First-principles data

Compound  Symmetry  System  Method  Result
SrAuZn  P-6m2  wavelength: 633, thickness: 10  DFT (PBEsol)  minimum plasma energy over polarizations 4.20 eV; width of the transparency window above the lowest plasmon 0.00 eV; reflectance at 633 nm 55 %; −Re(ε)/Im(ε) at a wavelength of 633 nm 0.67; CIELAB L* 81; a* (+ red, − green) -1
orthorhombic calcium silver oxide Ca2AgO3  Immm  -  r2SCAN+rVV10  minimum plasma energy over polarizations 0.22 eV; solar absorptance of a flat surface 66 %; −Re(ε)/Im(ε) at a wavelength of 633 nm 0.00; reflectance at 633 nm 39 %
trigonal MgZr2CF4  P-3m1  wavelength: 1550, thickness: 10  DFT (PBEsol)  minimum plasma energy over polarizations 0.00 eV; width of the transparency window above the lowest plasmon 0.13 eV; reflectance at 1550 nm 67 %; −Re(ε)/Im(ε) at a wavelength of 1550 nm 2.77; CIELAB L* 70; a* (+ red, − green) 9
rhombohedral barium calcium gold telluride Ba3Ca2Au2Te2  R-3m  -  r2SCAN+rVV10  minimum plasma energy over polarizations 0.98 eV; solar absorptance of a flat surface 58 %
cubic Sr-Zr-Pt compound SrZrPt  F-43m  -  DFT (r2SCAN)  minimum plasma energy over polarizations 4.24 eV; solar absorptance of a flat surface 46 %; −Re(ε)/Im(ε) at a wavelength of 633 nm 0.74; reflectance at 633 nm 61 %; luminous transmittance in daylight (10 nm film) 50 %
Sn3TaS8  P-3m1  wavelength: 633, thickness: 200  DFT (PBEsol)  minimum plasma energy over polarizations 0.41 eV; ωp,mid/ωp,max (principal values) 1; width of the transparency window above the lowest plasmon 0.00 eV; reflectance at 633 nm 35 %; −Re(ε)/Im(ε) at a wavelength of 633 nm 0.00; CIELAB L* 64
hexagonal Ti2SiC  P6_3/mmc  wavelength: 532, thickness: 10  DFT (PBEsol)  minimum plasma energy over polarizations 4.33 eV; reflectance at 532 nm 48 %; −Re(ε)/Im(ε) at a wavelength of 532 nm 0.00; CIELAB L* 75; a* (+ red, − green) 0.00; CIELAB yellow-blue coordinate b* 1
CaPt2B2  C2/m  wavelength: 633, thickness: 10  DFT (PBEsol)  minimum plasma energy over polarizations 1.55 eV; width of the transparency window above the lowest plasmon 0.00 eV; reflectance at 633 nm 18 %; −Re(ε)/Im(ε) at a wavelength of 633 nm 0.00; CIELAB L* 55; a* (+ red, − green) -1
hexagonal barium nitride Ba3N  P6_3/mcm  -  r2SCAN+D3  minimum plasma energy over polarizations 2.02 eV; solar absorptance of a flat surface 58 %
orthorhombic HfAsTe  Immm  wavelength: 633, thickness: 10  r2SCAN+D4  minimum plasma energy over polarizations 1.26 eV; reflectance at 633 nm 42 %; −Re(ε)/Im(ε) at a wavelength of 633 nm 0.00; CIELAB L* 71; a* (+ red, − green) -1; CIELAB yellow-blue coordinate b* 4
tetragonal platinum gallium arsenide Pt3Ga5As  I-4m2  wavelength: 633, thickness: 10  DFT (PBEsol)  minimum plasma energy over polarizations 5.37 eV; reflectance at 633 nm 68 %; −Re(ε)/Im(ε) at a wavelength of 633 nm 0.74; CIELAB L* 82; a* (+ red, − green) 2; CIELAB yellow-blue coordinate b* 9
Pd2Sn  P63/mmc  wavelength: 633, thickness: 10  DFT (PBE)  minimum plasma energy over polarizations 4.84 eV; reflectance at 633 nm 51 %; −Re(ε)/Im(ε) at a wavelength of 633 nm 0.23; CIELAB L* 76; a* (+ red, − green) -1; CIELAB yellow-blue coordinate b* 5
AgPoI  P4/nmm  -  r2SCAN+rVV10  minimum plasma energy over polarizations 0.18 eV; solar absorptance of a flat surface 38 %; −Re(ε)/Im(ε) at a wavelength of 633 nm 3.26; reflectance at 633 nm 65 %
tetragonal calcium cadmium silicide Ca2Cd5Si  P4/mmm  wavelength: 532, thickness: 10  DFT (PBEsol)  minimum plasma energy over polarizations 5.67 eV; reflectance at 532 nm 77 %; −Re(ε)/Im(ε) at a wavelength of 532 nm 1.55; CIELAB L* 91; a* (+ red, − green) 1; CIELAB yellow-blue coordinate b* 1
trigonal calcium mercury nitride Ca2HgN  P-3m1  -  r2SCAN+rVV10  minimum plasma energy over polarizations 2.38 eV; solar absorptance of a flat surface 51 %; −Re(ε)/Im(ε) at a wavelength of 1550 nm 3.52; reflectance at 1550 nm 64 %; luminous transmittance in daylight (10 nm film) 57 %; reflectivity difference ΔR between polarisations at λ = 1550 nm 85 points
tetragonal Hg-Cd compound Hg2Cd  I4/mmm  wavelength: 633, thickness: 10  DFT (r2SCAN)  minimum plasma energy over polarizations 7.17 eV; reflectance at 633 nm 79 %; −Re(ε)/Im(ε) at a wavelength of 633 nm 1.61; CIELAB L* 89; a* (+ red, − green) 4; CIELAB yellow-blue coordinate b* 2
cubic Lu-Ni-Ir compound Lu2NiIr  Fm-3m  wavelength: 633, thickness: 10  DFT (PBEsol)  minimum plasma energy over polarizations 5.57 eV; ωp,mid/ωp,max (principal values) 1; reflectance at 633 nm 49 %; −Re(ε)/Im(ε) at a wavelength of 633 nm 0.26; CIELAB L* 70; a* (+ red, − green) 8
Sr2Ag2I  R-3m  -  r2SCAN+rVV10  minimum plasma energy over polarizations 1.47 eV; solar absorptance of a flat surface 51 %; −Re(ε)/Im(ε) at a wavelength of 1550 nm 0.79; reflectance at 1550 nm 62 %; reflectivity difference ΔR between polarisations at λ = 1550 nm 46 points
RbSe  P63/m  -  DFT (r2SCAN)  minimum plasma energy over polarizations 0.16 eV; solar absorptance of a flat surface 77 %
Lu2BiThO4  P4/mmm  -  r2SCAN+rVV10  minimum plasma energy over polarizations 0.10 eV; solar absorptance of a flat surface 54 %; −Re(ε)/Im(ε) at a wavelength of 633 nm 0.00; reflectance at 633 nm 43 %
hexagonal zirconium platinum phosphide ZrPtP  P-6m2  wavelength: 633, thickness: 10  DFT (PBEsol)  minimum plasma energy over polarizations 3.92 eV; ωp,mid/ωp,max (principal values) 0.68; reflectance at 633 nm 48 %; −Re(ε)/Im(ε) at a wavelength of 633 nm 0.00; CIELAB L* 74; a* (+ red, − green) 2
La3ZrBi2Sb3  P63/mcm  wavelength: 633, thickness: 10  r2SCAN+rVV10  minimum plasma energy over polarizations 1.82 eV; ωp,mid/ωp,max (principal values) 0.38; reflectance at 633 nm 50 %; −Re(ε)/Im(ε) at a wavelength of 633 nm 0.00; CIELAB L* 76; a* (+ red, − green) 2
hexagonal CaB2C6  P6/mmm  -  r2SCAN+rVV10  minimum plasma energy over polarizations 0.78 eV; solar absorptance of a flat surface 57 %; −Re(ε)/Im(ε) at a wavelength of 633 nm 0.30; reflectance at 633 nm 47 %; reflectivity difference ΔR between polarisations at λ = 633 nm 49 points
hexagonal CaB3C3  P-62m  -  r2SCAN+rVV10  minimum plasma energy over polarizations 0.46 eV; solar absorptance of a flat surface 51 %; −Re(ε)/Im(ε) at a wavelength of 633 nm 0.00; reflectance at 633 nm 39 %; reflectivity difference ΔR between polarisations at λ = 633 nm 37 points